Computed values

Formula & Case & Functional & Remark & Thermodynamically stable charge state with E$_{F}$ at the 4H-SiC valence band maximum [e] & Lowest-formation-energy charge state at the 4H-SiC conduction band minimum [e] \\
\hline
carbon dangling bond back-bonded to three silicon atoms near the interface of SiO$_{2}$ with the (1-100) face of 4H-SiC & Δz = 0.4 Å into 4H-SiC from interface 1 & TASK & one site in one model; shallow levels aren't counted & 0.00 & -1 \\